CoW4B4 in C2/m, #12, H_i by r²SCAN => M_tot(host cell + one H atom) − M_tot(host cell) 0.00 μB
GaCa2Si3 in Imm2, #44, H_i by r²SCAN => M_tot(host cell + one H atom) − M_tot(host cell) 0.00 μB
Ni2Zr3Sc3 in Amm2, #38, H_i by BEEF-vdW => M_tot(host cell + one H atom) − M_tot(host cell) 0.00 μB
Al3ZnIr5Si in C2/m, #12, H_i by r²SCAN => M_tot(host cell + one H atom) − M_tot(host cell) 0.00 μB
VTa4C5 in I4/m, #87, H_i by revTPSS => M_tot(host cell + one H atom) − M_tot(host cell) 0.00 μB
NbTi3N4 in I4/mmm, #139, H_i by r²SCAN => M_tot(host cell + one H atom) − M_tot(host cell) 0.00 μB
TaSiAs in Pnma, #62, H_i by r²SCAN => M_tot(host cell + one H atom) − M_tot(host cell) 0.00 μB
Pd6Fe7 in Pbam, #55, H_i by r²SCAN => M_tot(host cell + one H atom) − M_tot(host cell) -0.35 μB, total moment difference M_tot(host) − M_tot(host + one H atom) 0.35 μB
inverse Heusler CoFe2Si, H_i by r²SCAN => M_tot(host cell + one H atom) − M_tot(host cell) 0.88 μB
MnFe2Ge in P2_1/m, #11, H_i by r²SCAN => M_tot(host cell + one H atom) − M_tot(host cell) -0.91 μB, total moment difference M_tot(host) − M_tot(host + one H atom) 0.91 μB
silver indium telluride (AgInTe2) in Pna2_1, #33, H_i by r²SCAN+rVV10 => M_tot(host cell + one H atom) − M_tot(host cell) 0.48 μB
CrTa3C4 in Pm-3m, #221, H_i by r²SCAN => M_tot(host cell + one H atom) − M_tot(host cell) -0.15 μB
titanium digermanide (TiGe2) in Cmcm, #63, H_i by r²SCAN => M_tot(host cell + one H atom) − M_tot(host cell) 0.00 μB
BiCdSb in P1, #1, H_i by r²SCAN+rVV10 => M_tot(host cell + one H atom) − M_tot(host cell) 0.00 μB
In3Ca in Pm-3m, #221, H_i by MS2 => M_tot(host cell + one H atom) − M_tot(host cell) 0.00 μB
orthorhombic platinum monogermanide, H_i by r²SCAN => M_tot(host cell + one H atom) − M_tot(host cell) 0.00 μB
RhTiAs in Pnma, #62, H_i by r²SCAN => M_tot(host cell + one H atom) − M_tot(host cell) 0.00 μB
PdBa in P6_3/mmc, #194, H_i by r²SCAN => M_tot(host cell + one H atom) − M_tot(host cell) 1.12 μB
CuPd2Lu5 in I4/mcm, #140, H_i by r²SCAN => M_tot(host cell + one H atom) − M_tot(host cell) 0.00 μB
In2Au4Na in I4/mmm, #139, H_i by MS2 => M_tot(host cell + one H atom) − M_tot(host cell) 0.00 μB
Ga2NiSc in Cmcm, #63, H_i by r²SCAN => M_tot(host cell + one H atom) − M_tot(host cell) 0.00 μB
CoNiBe2 in Fm-3m, interstitial H by r²SCAN => M_tot(host cell + one H atom) − M_tot(host cell) 0.00 μB
CaSn2Bi2 in R-3m, interstitial H by r²SCAN => M_tot(host cell + one H atom) − M_tot(host cell) 0.00 μB
pyrite-type nickel diphosphide, H_i by r²SCAN => M_tot(host cell + one H atom) − M_tot(host cell) 0.00 μB
Cu3Si2 in R-3m, interstitial H by r²SCAN => M_tot(host cell + one H atom) − M_tot(host cell) 0.00 μB
Fe2Co7Al6 in R-3m, interstitial H by r²SCAN => M_tot(host cell + one H atom) − M_tot(host cell) -0.06 μB, total moment difference M_tot(host) − M_tot(host + one H atom) 0.06 μB
RhTaGe in F-43m, #216, H_i by r²SCAN => M_tot(host cell + one H atom) − M_tot(host cell) 0.00 μB
Ga4Ca in I4/mmm, #139, H_i by r²SCAN => M_tot(host cell + one H atom) − M_tot(host cell) 0.00 μB
In3Lu in Pm-3m, #221, H_i by MS2 => M_tot(host cell + one H atom) − M_tot(host cell) 0.00 μB
ordered CoSn0.5Ge0.5 in P2_1/c, #14, H_i by r²SCAN => M_tot(host cell + one H atom) − M_tot(host cell) 1 μB
ZnRh2Ru3Si4 in C2/m, #12, H_i by r²SCAN => M_tot(host cell + one H atom) − M_tot(host cell) 0.00 μB
PtNi8 in I4/mmm, #139, H_i by r²SCAN => M_tot(host cell + one H atom) − M_tot(host cell) -0.55 μB, total moment difference M_tot(host) − M_tot(host + one H atom) 0.55 μB